First-principles data

Formula & Symmetry & Functional & Remark & Result \\
\hline
Fe5Co6Ir & Cmmm & r2SCAN meta-GGA & - & mean Bader charge (Fe) 0.32 e; mean Bader charge (Co) -0.10 e; mean Bader charge (Ir) -1.00 e \\
Rb$_{2}$KIrF$_{6}$ & Fm$\bar{3}$m, #225 & r2SCAN meta-GGA & - & energy above hull 8 meV/atom; cohesive energy 3.99 eV/atom; density 4.78 g/cm³; formation energy with spin-orbit coupling -2.527 eV/atom \\
PaCu$_{2}$Sn & P6$_{3}$/mmc, #194 & r2SCAN meta-GGA & - & nearest neighbours (Cu–Cu) 2.57 Å; nearest neighbours (Cu–Sn) 2.73 Å; nearest neighbours (Pa–Cu) 2.88 Å \\
LiYCl$_{4}$ & I4$_{1}$/a, #88 & r2SCAN meta-GGA & - & nearest neighbours (Li–Cl) 2.37 Å; nearest neighbours (Y–Cl) 2.73 Å \\
Sc6Pd5Ge & Immm & r2SCAN meta-GGA & - & mean Bader charge (Sc) 1.59 e; mean Bader charge (Pd) -1.59 e; mean Bader charge (Ge) -1.56 e \\
SmPdZn & P$\bar{6}$2m, #189 & r2SCAN meta-GGA & - & interband ε2 (3 eV) 11; interband ε2 (5 eV) 6.3 \\
HfNbCS & P$\bar{6}$m2, #187 & r2SCAN meta-GGA & metallic, and in good metals electrons carry most of the heat & electronic thermal conductivity by Wiedemann Franz at 300 K 20 W/(m K); bulk over shear modulus 1.55; longitudinal sound speed 6.27 km/s; transverse sound speed 3.69 km/s; mean sound speed 4.09 km/s; Debye temperature 502 K; minimum lattice thermal conductivity 1.3 W/(m K) \\
Mg$_{2}$ZrZn$_{3}$ & P4/mmm, #123 & r2SCAN meta-GGA & - & nearest neighbours (Mg–Zn) 2.80 Å; nearest neighbours (Zr–Zn) 2.89 Å \\
Zr$_{2}$Te & C2/m, #12 & r2SCAN meta-GGA & - & field gradient Vzz (Te) 5.46 ×10²¹ V/m²; field gradient's asymmetry (Te) 0.31 \\
Li$_{3}$Ni$_{4}$O$_{8}$ & C2/m, #12 & r2SCAN+U & - & energy above hull 18 meV/atom; density 4.80 g/cm³ \\
Sr2CoIr2 & Immm & r2SCAN meta-GGA & - & volume 22.2 Å³ per atom \\
Ca2Pt2In3Sn & Cm & r2SCAN meta-GGA & - & electrons per atom (filled shells, Sn 5s) 1.4; band centre from the Fermi level (filled shells, Sn 5s) -7.68 eV; electrons per atom (filled shells, Sn 5p) 3.0; band centre from the Fermi level (filled shells, Sn 5p) -3.16 eV \\
C14H10N2O2 & P-1 & r2SCAN+rVV10 & - & formation energy -0.10 eV per atom \\
NaAu(IO$_{3}$)$_{4}$ & P2$_{1}$/c, #14 & r2SCAN meta-GGA & - & field gradient Vzz (Na) 0.67 ×10²¹ V/m²; field gradient's asymmetry (Na) 0.98; quadrupole coupling size (Na) 1.68 MHz; highest NQR line (Na) 0.964 MHz \\
SrAgScF$_{6}$ & P$\bar{3}$1c, #163 & r2SCAN meta-GGA & - & elastic constant (C11) 88.8 GPa; elastic constant (C12) 62.7 GPa; elastic constant (C13) 48.9 GPa; elastic constant (C33) 52.6 GPa; elastic constant (C44) 31.1 GPa; elastic constant (C15) 4.5 GPa \\
Y$_{3}$Mg$_{3}$PtCuAg & P$\bar{6}$, #174 & r2SCAN meta-GGA & - & reflectance (450 nm) 54 %; reflectance (550 nm) 59 %; reflectance (633 nm) 64 %; reflectance (650 nm) 63 % \\